First-principles data

Q: What does r2SCAN meta-GGA give for Pd2PtZn2O8 (space group C2/m)?
A: The a is 9.719 Å, the lattice constant b is 5.926 Å, the c lattice constant is 5.268 Å, the ρ$_{calc}$ is 7.453 g/cm3, the average nearest-neighbor distance is 1.989 Å and the conventional unit cell angle β is 101.7 degrees.

Q: What does DFT (PBEsol) give for Al$_{2}$InAgO$_{4}$ (space group P$\bar{6}$m2)?
A: The mean atomic volume is 11.4 Å³/atom.

Task: estimate the DFT (PBEsol) result for CrSb2 (space group Pnn2) (-1% uniaxial strain along [100]).
Answer: a 5.887 Å, lattice constant b 6.825 Å, c lattice constant 3.263 Å, ρ$_{calc}$ 7.486 g/cm3, average nearest-neighbor distance 2.647 Å and shortest Cr nearest-neighbour distance 2.647 Å
Experiment gives unstrained CrSb2 (loellingite, Pnnm) a density of 7.24 g/cm³.

Q: What does PET-OMat-S (machine-learned potential) give for Pd$_{3}$V (space group Fmmm) ((001) in-plane biaxial strain of +2%)?
A: The E$_{strain}$ is 7.178 meV/atom and the direction-averaged in-plane stress σ$_{ip}$ (positive for tension) is 3.696 GPa.

Q: What does mBEEF give for Al$_{4}$In$_{2}$CdLa (space group P4/mmm) ([110] axis strained uniaxially by -1.5%)?
A: The density of states within about 0.2 eV of the Fermi energy is 0.325 states/eV per atom, the E$_{strain}$ is 0.842 meV/atom and the σ (uniaxial, tension positive) is -0.765 GPa.

Task: estimate the DFT-LDA result for AuSrO$_{2}$ (space group R$\bar{3}$m).
Answer: mean atomic volume 18.7 Å³/atom

Task: estimate the MN12-SX result for PdTa (space group P4/nmm).
Answer: computed E$_{gap}$ 0.00 eV

Q: What does DFT (PBEsol) give for CsHAs$_{2}$MoO$_{9}$ (space group P2$_{1}$/c)?
A: The wavenumber of the lowest-lying optical phonon at the Brillouin zone centre (negative if imaginary) is 14.45 1/cm, the relative permittivity ε$_{r}$ (electronic contribution, averaged over directions) is 2.988 and the direction-averaged n(0) is 1.729.